{"formula": "mercurous fluoride", "sg": "Fm3̄m", "lab value": "Hg2F2 (tetragonal, I4/mmm): formation enthalpy -492 kJ/mol, or -1.27 eV/atom (298 K)", "xc": "HSE06+D3(BJ)", "remark": "doubtful: it includes the strain energy of another functional's geometry", "heat of formation [eV atom⁻¹]": -0.75}